InSc (P4/mmm); HSE06; mean density of states in a window of roughly ±0.4 eV centred on EF 0.616 states/eV per atom
Al₃GaN₄ (Cc), neutral Ga-on-Al antisite defect (GaAl) (site 3 of 3), relative to the pure elements, supercell of 32 atoms; PBEsol; E_form 1.75 eV
(100) Cu₂NiRh surface (I-4m2), d_slab = 3.6 Å; PBEsol; work function Φ 5.00 eV
Zn3CdSSe2Te (Pm); TASK; me* 0.19 m0
Sc3Cu4Ge4 (Immm), Li substituting for Cu, 25% Li; r²SCAN+SOC; mean density of states in a window of roughly ±0.4 eV centred on EF 0.240 states/eV per atom
BaZrF6 (Cmme), Br substituting for F (3-fold site), 1 in 24; vdW-DF3-opt2 (remark: doubtful: it includes the strain energy of another functional's geometry); substitution energy E_sub 3.72 eV
Cd3HgSe4 (Pmc21), (110) surface, 11.3 Å film; HSE06; mean nearest-neighbour distance 2.603 Å; film thickness measured between the outermost atomic centers 10.79 Å; minimum nearest-neighbour distance 2.541 Å
YPo (Fm-3m), (10-10) surface, 5.1 Å film; PBEsol; electron affinity (EA) 3.48 eV
Pt₂YCa, (110) thin film, thickness: approx. 10 Å, indexing: ordered cell, substitution: Sc for outermost Ca; HISS; calculated energy band gap 0.00 eV
Au₂ClF₃ (C2); HSE06+D3(BJ); mixing energy relative to AuF₂ and AuCl₂ in the Cmce structure -16.09 meV atom⁻¹
TaPd9Sb2 (P4/mmm); r²SCAN+SOC; ΔHf -0.40 eV per atom
MgCd4Se2Te3 (R3m), (11-20) surface, 8.9 Å film; optB86b-vdW; electron affinity (EA) 4.23 eV